Simulation summary

Formula; Space group; Method; Compression modulus [GPa]
Sr2Au3Si; Pmm2; PET-OMAD-S (machine-learned potential); 58
WAg2Cu; I4/mmm; DFT (PBEsol); 184
ZrTaNb2N4; P4mm; PET-OMat-S (machine-learned potential); 281
Hf2Pt2GeSn; R3m; DFT (PBEsol); 158